Compound  Case  Theory  Remark  Initial-state Ga 1s binding-energy shift (relative to its element's mean in the defect-free film) [eV]  Initial-state Ga 1s binding-energy shift (relative to the same atom without the defect) [eV]
amorphous Ga-Zn oxide (Ga:Zn = 1:1)  Ga atom (bonded to 4 O; 3.45 Å from the defect) at an O vacancy holding one H (charge -1; as H on metal; the missing O was bonded to 2 Ga and 1 Zn; nearest metals Ga at 1.2 Å, Ga at 1.8 Å, Zn at 2.1 Å, Ga at 3.4 Å and Ga at 3.7 Å)  r²SCAN  not checked against measurements; a learned potential made the glass; metals trap two of the electrons; without the cell's charged background, about 0.2 eV higher per unit of positive charge; with the core hole its sign may differ  -0.05  0.10
a-In-Ga-O (cation ratio In:Ga = 1:2)  Ga atom (bonded to 5 O; 3.89 Å from the defect) at an O vacancy (charge 0; the missing O was bonded to 1 In and 2 Ga; nearest metals Ga at 1.6 Å, In at 1.7 Å, Ga at 1.9 Å, Ga at 3.0 Å and Ga at 3.4 Å)  r²SCAN  not checked against measurements; a learned potential made the glass; with the core hole its sign may differ  0.16  0.37
amorphous phase of In-Ga-Zn-O with 1:2:1 cation stoichiometry  Ga atom (bonded to 5 O; 3.93 Å from the defect) at an O vacancy holding one H (charge -1; as H on metal; the missing O was bonded to 2 In and 1 Ga; nearest metals Zn at 1.6 Å, Ga at 1.7 Å, In at 2.3 Å, In at 2.5 Å and In at 3.7 Å)  r²SCAN  not checked against measurements; a learned potential made the glass; metals trap two of the electrons, and in HSE06 such forms are almost never as stable as charge +1; without the cell's charged background, about 0.2 eV higher per unit of positive charge; with the core hole its sign may differ  0.08  0.06
amorphous phase of In-Ga-Zn-O with 1:3:6 cation stoichiometry  Ga atom (bonded to 4 O; 3.76 Å from the defect) at an O vacancy holding one H (charge -1; as H on metal; the missing O was bonded to 1 Ga and 3 Zn; nearest metals Zn at 1.5 Å, Ga at 1.7 Å, Zn at 2.0 Å, Zn at 2.3 Å and Ga at 3.5 Å)  r²SCAN  not checked against measurements; a learned potential made the glass; metals trap two of the electrons, and in HSE06 such forms are almost never as stable as charge +1; without the cell's charged background, about 0.2 eV higher per unit of positive charge; with the core hole its sign may differ  0.06  -0.21
a-In-Ga-O (cation ratio In:Ga = 1:5)  Ga atom (bonded to 4 O; 3.71 Å from the defect) at an O vacancy (charge +2; the missing O was bonded to 1 In and 2 Ga; nearest metals Ga at 2.2 Å, Ga at 2.4 Å, Ga at 2.8 Å, Ga at 2.8 Å and In at 2.9 Å)  r²SCAN  not checked against measurements; a learned potential made the glass; without the cell's charged background, about 0.2 eV higher per unit of positive charge; with the core hole its sign may differ  0.24  0.16
amorphous phase of In-Ga-Zn-O with 2:3:1 cation stoichiometry  Ga atom (bonded to 4 O; 2.56 Å from the defect) at interstitial H (charge +1; as a hydroxyl; nearest metals Zn at 2.5 Å, Ga at 2.6 Å, In at 2.6 Å, In at 2.7 Å and In at 2.7 Å)  r²SCAN  not checked against measurements; a learned potential made the glass; without the cell's charged background, about 0.2 eV higher per unit of positive charge; with the core hole its sign may differ  -0.52  0.15
a-Ga-Zn-O (cation ratio Ga:Zn = 5:1)  Ga atom (bonded to 4 O; 3.43 Å from the defect) at an O vacancy (charge +2; the missing O was bonded to 2 Ga and 2 Zn; nearest metals Ga at 2.2 Å, Ga at 2.4 Å, Zn at 2.5 Å, Zn at 2.8 Å and Ga at 3.4 Å)  r²SCAN  not checked against measurements; a learned potential made the glass; without the cell's charged background, about 0.2 eV higher per unit of positive charge; with the core hole its sign may differ  0.69  0.58
amorphous phase of In-Ga-Zn-O with 1:4:1 cation stoichiometry  Ga atom (bonded to 5 O; to 4 O without the defect; 2.54 Å from the defect) (the lower in shift of 2 such) at interstitial H (charge -1; as a hydroxyl; nearest metals Ga at 2.4 Å, Zn at 2.4 Å, Ga at 2.5 Å, Ga at 2.5 Å and In at 2.8 Å)  r²SCAN  not checked against measurements; a learned potential made the glass; metals trap two of the electrons, and in HSE06 such forms are almost never as stable as charge +1; without the cell's charged background, about 0.2 eV higher per unit of positive charge; with the core hole its sign may differ  -0.37  -0.25
amorphous InGaZnO4 of low density (5.24 g/cm³)  Ga atom (bonded to 4 O; 4.00 Å from the defect) at an O vacancy (charge +2; the missing O was bonded to 1 In, 1 Ga and 1 Zn; nearest metals Zn at 1.8 Å, In at 2.3 Å, Ga at 2.5 Å, Ga at 3.5 Å and In at 4.0 Å)  r²SCAN  not checked against measurements; a learned potential made the glass; includes a lasting rearrangement of the glass; without the cell's charged background, about 0.2 eV higher per unit of positive charge; with the core hole its sign may differ  -0.10  -0.17
a-In-Ga-O (cation ratio In:Ga = 1:1)  Ga atom (bonded to 4 O; 3.76 Å from the defect) at an O vacancy with one H 3.0 Å away (charge +1; as H on metal; the missing O was bonded to 2 In and 2 Ga; the metals nearest to the vacant site are In at 2.2 Å, Ga at 2.4 Å, Ga at 2.4 Å, In at 2.8 Å and Ga at 3.4 Å)  r²SCAN  not checked against measurements; a learned potential made the glass; without the cell's charged background, about 0.2 eV higher per unit of positive charge; with the core hole its sign may differ  -0.19  -0.13
a-Ga-Zn-O (cation ratio Ga:Zn = 2:1)  Ga atom (bonded to 4 O; 3.41 Å from the defect) at an O vacancy (charge +2; the missing O was bonded to 2 Ga and 1 Zn; nearest metals Ga at 1.8 Å, Zn at 2.3 Å, Ga at 2.4 Å, Ga at 3.1 Å and Ga at 3.1 Å)  r²SCAN  not checked against measurements; a learned potential made the glass; without the cell's charged background, about 0.2 eV higher per unit of positive charge; with the core hole its sign may differ  0.48  0.59
amorphous In-Ga oxide (In:Ga = 2:1)  Ga atom (bonded to 4 O; 3.94 Å from the defect) at an O vacancy (charge +2; the missing O was bonded to 3 In; nearest metals In at 2.3 Å, In at 2.6 Å, Ga at 2.9 Å, In at 3.3 Å and Ga at 3.4 Å)  r²SCAN  not checked against measurements; a learned potential made the glass; without the cell's charged background, about 0.2 eV higher per unit of positive charge; with the core hole its sign may differ  0.14  0.04
amorphous phase of In-Ga-Zn-O with 3:2:1 cation stoichiometry  Ga atom (bonded to 4 O; to 5 O without the defect; 3.74 Å from the defect) at an O vacancy (charge +2; the missing O was bonded to 3 In and 1 Ga; nearest metals In at 2.3 Å, In at 2.4 Å, Ga at 2.4 Å, In at 2.5 Å and Ga at 3.7 Å)  r²SCAN  not checked against measurements; a learned potential made the glass; without the cell's charged background, about 0.2 eV higher per unit of positive charge; with the core hole its sign may differ  0.38  0.34
Ga2O3 (amorphous)  Ga atom (bonded to 4 O; 2.71 Å from the defect) at an O vacancy (charge +2; the missing O was bonded to 3 Ga; nearest metals Ga at 1.4 Å, Ga at 2.0 Å, Ga at 2.3 Å, Ga at 2.7 Å and Ga at 3.3 Å)  r²SCAN  not checked against measurements; a learned potential made the glass; without the cell's charged background, about 0.2 eV higher per unit of positive charge; with the core hole its sign may differ  -0.36  0.16
amorphous phase of In-Ga-Zn-O with 2:1:3 cation stoichiometry  Ga atom (bonded to 4 O; 2.75 Å from the defect) at an O vacancy holding two H (charge 0; as two H on metals; the missing O was bonded to 3 In and 1 Zn; nearest metals In at 2.0 Å, In at 2.1 Å, Zn at 2.5 Å, In at 2.6 Å and Zn at 3.2 Å)  r²SCAN  not checked against measurements; a learned potential made the glass; with the core hole its sign may differ  -0.06  0.05